Calculated properties

[r²SCAN on HSE06 geometries] rutile germanium dioxide (P4₂/mnm), V_Ge-Si_Ge, charge -3, spin 1/2, about C1 symmetry, nucleus: Ge with 6 O at 1.74 to 1.95 Å, 1.93 Å from the atom with the most spin: quadrupole coupling eQVzz/h of ⁷³Ge = 38.7 MHz, net spin on the atom (in its Voronoi cell) = -0.007 electrons